Calculated properties

We ran transition-state theory on r2SCAN+rVV10 (no better than guessing on published processes) on the initial uptake of tetrakis(tert-butoxo)hafnium after the inhibitor pyridine (100 Pa; a full layer wherever it stays) on bare Cu(111) as against amorphous HfO2 with 6.7 × 10¹⁴ OH/cm² (10 Pa precursor partial pressure) (remark: this method missed its lab check on sticking probabilities; first steps on ideal surfaces, not a film's selectivity; one patch of a glass that a learned potential made; this approach missed its lab check on selectivity; uptake on Cu(111) is rough) and found that its lg of the substrate-to-substrate uptake rate ratio, Cu(111) divided by HfO2, T = 150 °C is -36.2 and its lg of the substrate-to-substrate uptake rate ratio, Cu(111) divided by HfO2, T = 250 °C is -31.1.